Crystal & Case & Method & Remark & q$_{B}$(reacting O, TS) from Bader charge analysis [e] & q$_{B}$(reacting Ge, TS) from Bader charge analysis [e] \\
\hline
dried a-SiO$_{2}$ with strained, exposed Si sites and 1.4 free OH/nm² & reaction O-H* + GeH4 → O-GeH3* + H2, in-plane cell area 1.45 nm² & r2SCAN+rVV10 & one patch of a glass that a learned potential made; the slab has a lower form & -1.50 & 1.57 \\